DFT results

Crystal & Space group & Theory & Magnetization [T] & Spin polarization at the Fermi level [%] \\
\hline
Ag$_2$AuF$_6$ & P2$_1$/c & r2SCAN meta-GGA & 0.086 & -100 \\